First-principles data

With DFT (PBEsol), we obtain for Ti8V3CrIr4 in Pm-3m a total magnetic moment per atom of 0.25 μB per atom.
With WC, we obtain for Ti2Co6B in Fm-3m a mean density of states in a window of roughly ±0.2 eV centred on E<sub>F</sub> of 0.837 states/eV per atom, a spin polarization near the Fermi level of 10.58 % and a highest spin moment of any atom of 0.198 μ_B.
Calculations on V5Ge3 in P63/mcm with r2SCAN meta-GGA (remark: doubtful) yield a cell parameter a of 7.262 angstrom, a lattice parameter c of 4.945 angstrom, a ρ of 6.949 g/cc, an average nearest-neighbor distance ⟨d<sub>NN</sub>⟩ of 2.479 angstrom, a smallest first-neighbour distance of germanium of 2.481 angstrom and a longest Ge bond length in the first coordination shell of 2.951 angstrom. When it is measured, a = 7.29 Å (Mn5Si3 type).
With rigid-ion Morse (force field), we obtain for orthorhombic SnLi<sub>8</sub>GeO<sub>8</sub> in #38 (+1.5% shear deformation between [010] and [001]) a strain energy per atom of 0.229 meV/atom and a τ of 0.467 GPa.
Calculations on orthorhombic carbon dioxide in #60 with PBEsol+D3 yield a theoretical band gap E<sub>g</sub> of 7.94 eV.
Calculations on Sn2ZrO4 in P42/mbc with r2SCAN meta-GGA yield a bulk modulus B<sub>0</sub> of 62 GPa.
Calculations on tetragonal RuGe<sub>2</sub> in #123 with WC (remark: doubtful: it includes the strain energy of another functional's geometry) yield a formation energy per atom of -0.18 eV atom⁻¹.
With r2SCAN meta-GGA, we obtain for hexagonal NaKRbP in #186 a Debye temperature derived from elastic moduli of 223.4 K.